Ba$_3$SrTe$_2$Se$_2$ (space group R-3m), (01-18) face; r²SCAN+rVV10; molecular adsorption energy of H$_2$S with the functional used: -0.58 eV